When a 2D sheet of bismuth telluride is calculated with PBE, the min. optical phonon freq. at Γ (imag. as negative) is 37.64 cm⁻¹. When tetragonal Ba2AsTaO6 (space group P4/mmm) is calculated with MACE-MPA-0 (machine-learned potential), the min. optical phonon freq. at Γ (imag. as negative) is -406.9 cm⁻¹. We ran MACE-MPA-0 (machine-learned potential) on Al5P3As2 (space group R3m) and found that its min. optical phonon freq. at Γ (imag. as negative) is 63.12 cm⁻¹. We ran PET-MAD-S 1.6 (machine-learned potential) on tetragonal K2Ag2SeTe (space group P4mm) and found that its min. optical phonon freq. at Γ (imag. as negative) is 38.30 cm⁻¹.